Calculated properties

- SiH2Cl2 adsorbed on GaN(0001) with 3/4 ML F (three F per four top Ga atoms), coverage 0.95 per nm², intact: r2SCAN+rVV10 (remark: the slab has an unscreened polarization field; at best metastable, as a reacted form is lower in r2SCAN+rVV10; a bond of the surface opens) shortest bond from adsorbate Cl to surface Ga 2.33 Å, shortest bond from adsorbate Si to surface F 1.65 Å, largest change in Si-Cl bond length on adsorption 0.275 Å, largest change in Si-H bond length on adsorption 0.049 Å
- a-InGaZnO4 (cooling rate 3 K/ps), In atom (bonded to 5 O; 2.65 Å from the defect) at an O vacancy holding two H (charge +2; as one H on metal and a hydroxyl; the missing O was bonded to 2 In and 2 Zn; nearest metals In at 2.1 Å, In at 2.1 Å, Zn at 2.2 Å, Zn at 2.5 Å and Ga at 3.4 Å): HSE06 on r2SCAN geometries (remark: such values missed their lab check, which had only other elements; a learned potential made the glass) quadrupole coupling C_Q of ¹¹⁵In -287 MHz
- ZrSiO4 (space group I41/amd), Y on Zr's site next to Y on Zr's site, charge -1, spin 1/2, about Cs symmetry, nucleus: Zr with 8 O at 2.12 to 2.30 Å, 4.1 Å from the atom with the most spin: HSE06 quadrupole coupling eQVzz/h of ⁹¹Zr -22.9 MHz, field-gradient asymmetry η 0.15, net spin on the atom (in its Voronoi cell) -0.001 electrons
- MgAl2O4 spinel (space group Fd-3m, cubic), Si_{i}: r2SCAN (remark: the guest may have taken a host atom's site) distance from the Si atom to its nearest neighbour, O (charge +4) 1.77 Å
- gas-phase ligand exchange Rh(MeCp)(chd) + AlCl3 → Rh(chd)Cl + Al(MeCp)Cl2, chd: 1,3-cyclohexadiene: ωB97X-D3(BJ) Rh-C distance (reacting bond in the first reactant) 2.20 Å, Rh-C Mayer bond order (reacting bond in the first reactant) 1.85, Hirshfeld charge on the Rh in the first reactant 0.33 e, Al-Cl distance (reacting bond in the second reactant) 2.07 Å, Al-Cl Mayer bond order (reacting bond in the second reactant) 1.27, Hirshfeld charge on the Al in the second reactant 0.54 e
- amorphous indium-gallium oxide (2:1 In:Ga), O atom (bonded to 1 In and 2 Ga; 2.72 Å from the defect) at interstitial H (charge +1; as a hydroxyl; nearest metals Ga at 2.4 Å, Ga at 2.4 Å, Ga at 2.4 Å, In at 2.8 Å and In at 2.9 Å): LAK on r2SCAN geometries (remark: such values missed their lab check; a learned potential made the glass) quadrupole coupling C_Q of ¹⁷O 5.15 MHz
- Hf0.5Zr0.5O2 with the monoclinic P21/c structure and dual cation substitution by Ca (3.12%) and W (3.12%), stress-free, one quasi-random Hf15Zr15CaWO64 cell: HSE06 (remark: not checked against measurements) shortest edge of the pseudocubic cell 5.145 Å, middle edge of the pseudocubic cell 5.186 Å, longest edge of the pseudocubic cell 5.317 Å
- RuCl4 adsorbed on Ru/Si-terminated CsCl-type RuSi(110) precovered with 14.4 Si per nm², 0.97 nm² cell: rev-vdW-DF2 (remark: this method missed its lab check on clean surfaces) adsorption energy (negative if bound) -4.13 eV, change in adsorption energy from the clean surface (positive if weaker) 0.22 eV
- Ir substituting for one Al atom at a depth of 2.2 Å in Al/Ir-terminated IrAl(110): rev-vdW-DF2 (remark: this method missed its lab check on pure metals) substitution energy (Ir taken from solid Ir, Al returned to solid Al) 3.50 eV, segregation energy (from the like site 4.4 Å deep, negative if this site is favored) -0.51 eV
- amorphous indium-gallium oxide (3:1 In:Ga), In atom (bonded to 6 O at 2.08 to 2.32 Å), defect-free, quenched sample 7: LAK on r2SCAN geometries (remark: such values missed their lab check, which had only other elements; a learned potential made the glass) quadrupole coupling C_Q of ¹¹⁵In -152 MHz
- gaseous LaCl2(NiPr2), name: dichloro(diisopropylamido)lanthanum: binary-encounter-Bethe (BEB) theory on Hartree-Fock orbitals with an ωB97M-V threshold (remark: not checked against measurements) peak total electron-impact ionization cross section 28.7 Å², electron energy at the peak of the ionization cross section 74 eV
- single Zn adatom at a densely packed step edge of Ag(100): r2SCAN+rVV10 energy at the step's foot relative to the terrace -0.271 eV